Simulation summary

Calculations on trigonal SnTiS₃Te in P3m1, no. 156 (+1% equibiaxial strain in (0001)) with DFT-LDA yield a ΔE vs. the undeformed cell of 1.818 meV per atom and a direction-averaged in-plane stress σ_ip (positive for tension) of 1.444 GPa. With PET-OMat-S (machine-learned potential), we obtain for TiNbCo4 in R-3m (+1.5% shear strain between [1-100] and [0001]) a ΔE vs. the undeformed cell of 0.851 meV per atom and a shear stress τ of 1.438 GPa. With DFT (PBEsol), we obtain for hexagonal NbMg₁₄Na in P6̄m2, no. 187 (+3% (112̄0) biaxial strain, out-of-plane dimension fixed) (remark: doubtful) a ΔE vs. the undeformed cell of 10.11 meV per atom. With DFT (PBE), we obtain for orthorhombic aluminum orthotantalate in Cmmm, no. 65 ([100]–[001] shear strain: +3.6%) a ΔE vs. the undeformed cell of 4.494 meV per atom and a shear stress τ of 3.764 GPa. Calculations on Mo3TlTe3 in P63/m (-0.75% uniaxial strain along [11-20]) with PET-OMat-S (machine-learned potential) yield a ΔE vs. the undeformed cell of 0.115 meV per atom and a σ (uniaxial, tension positive) of -0.218 GPa. With PET-OMAD-S (machine-learned potential), we obtain for orthorhombic SnGeO₄ in Pmn2₁, no. 31 ([001]–[100] shear strain: +3.38%) a ΔE vs. the undeformed cell of 3.743 meV per atom and a shear stress τ of 3.302 GPa. With DFT-LDA, we obtain for ScGe2SbSe5 in P3m1 (-1.5% uniaxial strain along [1-100]) a ΔE vs. the undeformed cell of 1.360 meV per atom and a σ (uniaxial, tension positive) of -1.270 GPa. Calculations on TiGeSi2N4O2 in P1 (+2.4% uniaxial strain along [010], other dimensions held) with MACE-MPA-0 (machine-learned potential) yield a ΔE vs. the undeformed cell of 4.507 meV per atom and a σ (uniaxial, tension positive) of 4.444 GPa.